DFT results

transition-state theory on r2SCAN+rVV10 (no better than guessing on published processes) predicts that the initial uptake of (tert-butyl)phosphine with no inhibitor on Si0.5Ge0.5(100)-(2×1) with two H per dimer, one on each atom, compared with amorphous SiO2 at 4.1 OH per nm² (precursor supplied at 10 Pa) (remark: this method missed its lab check on sticking probabilities; first steps on ideal surfaces, not a film's selectivity; one patch of a glass that a learned potential made; the limits are for a further step that takes 1 s or no time; the slab has a lower form; this approach missed its lab check on selectivity; uptake on SiO2 may be too low) has a lower bound on log10 of the ratio of the uptake rate on H-terminated SiGe to that on SiO2 at 400 °C of 3.9, a lower bound on log10 of the ratio of the uptake rate on H-terminated SiGe to that on SiO2 at 500 °C of 3.1, a lower bound on log10 of the ratio of the uptake rate on H-terminated SiGe to that on SiO2 at 600 °C of 2.9, an upper limit at 400 °C of the common logarithm of the rate of uptake on SiGe with H termination normalised to that on SiO2 of 12.0, an upper limit at 500 °C of the common logarithm of the rate of uptake on SiGe with H termination normalised to that on SiO2 of 10.6 and an upper limit at 600 °C of the common logarithm of the rate of uptake on SiGe with H termination normalised to that on SiO2 of 9.5.